Calculated properties

When ordered Mg0.4Cd0.6Se (space group R-3m) is calculated with DFT (r2SCAN), the density ρ is 5.882 g/cm^3, the mean nearest-neighbor separation is 2.788 angstrom, the unit cell dimension a is 3.965 angstrom, the lattice constant c is 48.57 angstrom and the mean Se-site bond distance (CN = 6) is 2.804 angstrom. When NbV2ZrN4 (space group P4/mmm) is calculated with DFT (r2SCAN) (remark: not the ground state), the density ρ is 6.768 g/cm^3, the mean nearest-neighbor separation is 2.155 angstrom, the unit cell dimension a is 3.099 angstrom, the lattice constant c is 8.741 angstrom and the mean V-site bond distance (CN = 6) is 2.189 angstrom. We ran DFT-PBEsol on RuW2NbN4 (space group P3m1) and found that its density ρ is 12.65 g/cm^3, its mean nearest-neighbor separation is 2.118 angstrom, its unit cell dimension a is 2.872 angstrom, its lattice constant c is 11.34 angstrom and its mean W-site bond distance (CN = 6) is 2.163 angstrom. We ran DFT (r2SCAN) on TaTiRu6 (space group P4/mmm) and found that its density ρ is 12.16 g/cm^3, its mean nearest-neighbor separation is 2.709 angstrom, its unit cell dimension a is 3.854 angstrom, its lattice constant c is 7.679 angstrom and its mean Ti-site bond distance (CN = 12) is 2.710 angstrom. We ran DFT (r2SCAN) on BaCdAgGe2 (space group I-4m2) and found that its density ρ is 6.974 g/cm^3, its mean nearest-neighbor separation is 2.825 angstrom, its unit cell dimension a is 4.628 angstrom, its lattice constant c is 11.18 angstrom and its mean Cd-site bond distance (CN = 4) is 2.773 angstrom. When CrV3 (space group Fm-3m) is calculated with DFT (r2SCAN), the density ρ is 6.703 g/cm^3, the mean nearest-neighbor separation is 2.545 angstrom, the unit cell dimension a is 5.877 angstrom and the mean Cr-site bond distance (CN = 8) is 2.545 angstrom. When MnCrNb2 (space group Fm-3m) is calculated with DFT (r2SCAN), the density ρ is 8.437 g/cm^3, the mean nearest-neighbor separation is 2.655 angstrom, the unit cell dimension a is 6.131 angstrom and the mean Mn-site bond distance (CN = 8) is 2.655 angstrom. We ran DFT (r2SCAN) on AlAuTi (space group P-6m2) and found that its density ρ is 9.117 g/cm^3, its mean nearest-neighbor separation is 2.659 angstrom, its unit cell dimension a is 4.367 angstrom, its lattice constant c is 2.998 angstrom and its shortest Au–X distance (X any atom) is 2.521 angstrom. When LaCoCd5 (space group P4/mmm) is calculated with DFT-PBEsol, the density ρ is 8.002 g/cm^3, the mean nearest-neighbor separation is 2.853 angstrom, the unit cell dimension a is 4.602 angstrom, the lattice constant c is 7.444 angstrom and the average distance from the Cd site to its first coordination shell is 2.996 angstrom. We ran DFT (r2SCAN) on ZnHgMg2TeS3 (space group Cm) and found that its density ρ is 4.496 g/cm^3, its mean nearest-neighbor separation is 2.439 angstrom, its unit cell dimension a is 8.341 angstrom, its lattice parameter b is 8.321 angstrom, its lattice constant c is 7.035 angstrom and its β angle of the conventional unit cell is 125.5 degrees. When ZnCu2Ti (space group Fm-3m) is calculated with DFT-PBEsol, the density ρ is 7.731 g/cm^3, the mean nearest-neighbor separation is 2.559 angstrom, the unit cell dimension a is 5.911 angstrom and the mean Ti-site bond distance (CN = 8) is 2.559 angstrom. We ran DFT (r2SCAN) on CaAgCsTe2 (space group I-4m2) and found that its density ρ is 4.734 g/cm^3, its mean nearest-neighbor separation is 3.212 angstrom, its unit cell dimension a is 4.831 angstrom, its lattice constant c is 16.11 angstrom and its mean Ca-site bond distance (CN = 8) is 3.203 angstrom. When Ba2P (space group Fm-3m) is calculated with DFT (r2SCAN), the density ρ is 4.482 g/cm^3, the mean nearest-neighbor separation is 3.325 angstrom, the unit cell dimension a is 7.680 angstrom and the mean P-site bond distance (CN = 8) is 3.325 angstrom. We ran DFT (r2SCAN) on Ni4N (space group Pm-3m) (+1.2% biaxial strain in the (001) plane) and found that its density ρ is 8.089 g/cm^3, its mean nearest-neighbor separation is 2.002 angstrom, its shortest center-to-vertex distance in the Ni coordination polyhedron is 1.830 angstrom, its first-shell Ni bond distance (max.) is 2.641 angstrom and its strain perpendicular to the (001) plane is -0.830 %. When InSnAg4 (space group P4/mmm) is calculated with DFT (r2SCAN), the density ρ is 9.417 g/cm^3, the mean nearest-neighbor separation is 2.917 angstrom, the unit cell dimension a is 3.631 angstrom, the lattice constant c is 8.891 angstrom and the mean In-site bond distance (CN = 10) is 2.963 angstrom. We ran DFT (r2SCAN) on IrCsO2 (space group P-3m1) and found that its density ρ is 9.531 g/cm^3, its mean nearest-neighbor separation is 2.348 angstrom, its unit cell dimension a is 3.338 angstrom, its lattice constant c is 6.449 angstrom and its mean O-site bond distance (CN = 3) is 2.121 angstrom. When Zn2HgMgTe3Se (space group Cm) is calculated with DFT (r2SCAN), the density ρ is 5.694 g/cm^3, the mean nearest-neighbor separation is 2.594 angstrom, the unit cell dimension a is 8.741 angstrom, the lattice parameter b is 8.693 angstrom, the lattice constant c is 7.643 angstrom and the β angle of the conventional unit cell is 124.8 degrees. We ran DFT (r2SCAN) on NaCl (space group P42/mnm) and found that its density ρ is 1.592 g/cm^3, its mean nearest-neighbor separation is 2.658 angstrom and its Cl–neighbour distance averaged over the 4 closest atoms is 2.676 angstrom. Measurements on NaCl (rocksalt, Fm-3m) find a density of 2.2 g/cm³ (298 K). When BeZnTe2 (space group I-42d) is calculated with DFT (r2SCAN), the density ρ is 5.377 g/cm^3, the mean nearest-neighbor separation is 2.506 angstrom, the unit cell dimension a is 5.900 angstrom, the lattice constant c is 11.70 angstrom and the shortest Zn–X distance (X any atom) is 2.639 angstrom. When BSe (space group Fmm2) is calculated with r²SCAN+rVV10, the density ρ is 4.518 g/cm^3, the mean nearest-neighbor separation is 1.900 angstrom, the unit cell dimension a is 3.241 angstrom, the lattice parameter b is 14.53 angstrom, the lattice constant c is 5.604 angstrom and the shortest B–X distance (X any atom) is 1.710 angstrom. We ran hybrid DFT (HSE06) on Cu2La2Ba2S4TeSe (space group Amm2) and found that its density ρ is 4.956 g/cm^3, its mean nearest-neighbor separation is 2.629 angstrom, its unit cell dimension a is 11.41 angstrom, its lattice parameter b is 4.214 angstrom, its lattice constant c is 14.14 angstrom and its Se–neighbour distance averaged over the 2 closest atoms is 2.584 angstrom. We ran DFT (r2SCAN) on Al4GaInP6 (space group P3m1) and found that its density ρ is 3.104 g/cm^3, its mean nearest-neighbor separation is 2.385 angstrom, its unit cell dimension a is 3.909 angstrom, its lattice constant c is 19.34 angstrom and its average distance from the P site to its first coordination shell is 2.396 angstrom. We ran DFT-PBEsol on AgCu (space group Pmmn) and found that its density ρ is 10.03 g/cm^3, its mean nearest-neighbor separation is 2.638 angstrom, its unit cell dimension a is 2.721 angstrom, its lattice parameter b is 4.456 angstrom, its lattice constant c is 4.681 angstrom and its mean Cu-site bond distance (CN = 12) is 2.710 angstrom. Experimentally, AgCu (amorphous) has a density of 9.75 g/cm³ (metallic glass). We ran hybrid DFT (HSE06) on AgK4RbSb2 (space group R-3m) and found that its density ρ is 3.191 g/cm^3, its mean nearest-neighbor separation is 3.279 angstrom, its unit cell dimension a is 6.023 angstrom, its lattice constant c is 29.48 angstrom and its mean Ag-site bond distance (CN = 2) is 2.681 angstrom.